{"formula": "AlN (aluminum nitride)", "case": "defect pair of substitutional B on the Al site and a N-site vacancy, charge +2, spin 1/2, about Cs symmetry, nucleus: Al with 4 N at 1.88 to 1.98 Å, 3.09 Å from the atom with the most spin", "xc": "r2SCAN on HSE06 geometries", "remark": "the isotropic part lacks core polarization", "isotropic hyperfine parameter a for ²⁷Al [MHz]": 7.75, "²⁷Al dipolar hyperfine coupling b (A_∥ = a_iso + 2b) [MHz]": 0.28}
{"formula": "sapphire (Al2O3)", "case": "defect pair of substitutional Zr on the Al site and an interstitial H atom, charge -1, spin 1/2, about C1 symmetry, nucleus: Al with 6 O at 1.85 to 2.01 Å, 3.44 Å from the atom with the most spin", "xc": "HSE06 hybrid DFT", "remark": "the isotropic part lacks core polarization", "isotropic hyperfine parameter a for ²⁷Al [MHz]": 16.1, "²⁷Al dipolar hyperfine coupling b (A_∥ = a_iso + 2b) [MHz]": 0.90}